HSE06-D3(BJ)//r2SCAN+rVV10 predicts that the reaction Ru(tmm)(CO)3 → Ru(tmm)(CO)2* + CO (Ru(tmm)(CO)3 = tricarbonyl(trimethylenemethane)ruthenium) on amine-functionalized monoclinic HfO2(001) bearing 3.8 bridging NH2 and 3.8 bridging OH groups per square nanometer (1.06 nm² periodic slab model) (remark: r2SCAN+rVV10 missed its lab check on barriers; a lower path may exist; the slab has a lower form) has a transition-state energy relative to the separated reactants of 0.92 eV.
transition-state theory on rev-vdW-DF2//r2SCAN+rVV10 gives the reaction Ru(cymene)(chd) → Ru(chd)* + cymene* (Ru(cymene)(chd) = (1,3-cyclohexadiene)(p-cymene)ruthenium) at a full inhibitor layer of aniline (bound by aniline → C6H6N* + ½ H2; 4.5 per nm²) on clean (100) surface of TiN (surface cell area 1.78 nm², p = 10 Pa) (remark: not checked against measurements; a surface atom is drawn up, over an unknown barrier; from a constrained structure, not a true saddle; its electronic state is in doubt; with estimated vibrations) an Arrhenius parameter E_a for the rate constant from the adsorbed state at 250 °C of 5.98 eV, a log k (base 10, k in s⁻¹) for the surface reaction from the adsorbed state at 250 °C of -45.0 and a log10 γ (γ = reaction probability per collision) at 250 °C of -59.7.
ωB97M-V//r2SCAN+rVV10 gives the reaction [C7H5O2]* + Ru(tmm)(CO)3 → [C7H5O2]Ru(tmm)(CO)2* + CO (Ru(tmm)(CO)3 = tricarbonyl(trimethylenemethane)ruthenium) at a full inhibitor layer of benzoic acid (bound by PhCOOH + OH* → C7H5O2* + H2O; 3.4 per nm²) on amorphous SiO2 with 4.1 OH/nm² (1.45 nm² periodic slab model) (remark: not checked against measurements; one patch of a glass that a learned potential made; the slab has a lower form) a transition-state energy relative to the separated reactants of 1.18 eV, a barrier height measured from the adsorbed state of 1.88 eV, a reaction energy to the adsorbed products, relative to the separated reactants of 0.66 eV and a ΔE_rxn (separated reactants → separated products) of 0.85 eV.
transition-state theory on rev-vdW-DF2//r2SCAN+rVV10 predicts that the reaction [C2H5S]* + Hf(NMe2)4 → NMe2* + [C2H5S]Hf(NMe2)3 (Hf(NMe2)4 = tetrakis(dimethylamido)hafnium) at a full inhibitor layer of diethyl disulfide (bound by Et2S2 → 2 C2H5S*; 2.7 per nm²), less one molecule per cell, on bare (110) face of tungsten (surface cell area 1.48 nm², p = 10 Pa) (remark: not checked against measurements; an unconfirmed saddle; with estimated vibrations) has a log k (base 10, k in s⁻¹) for the surface reaction from the adsorbed state at 250 °C of 1.0.